{"formula": "α-cristobalite SiO2(101) surface with 4.9 single silanol groups per nm²", "case": "C atom (in C2H8NSi; bonded to 3 H and N; one of 2 alike) of the adsorbed product of the step O-SiH(NMe2)2* → O-SiH2(NMe2)* + MeN=CH2 (earlier: SiH(NMe2)3 binds at O-H and loses NMe2 as HNMe2), surface coverage 0.61 nm⁻²", "xc": "HSE06 ΔSCF on r2SCAN+rVV10 geometries", "remark": "not checked against measurements; the product may have lower forms", "shift in carbon 1s binding energy from that of carbon bonded to 3 H and N in tris(dimethylamino)silane vapour [eV]": 0.27}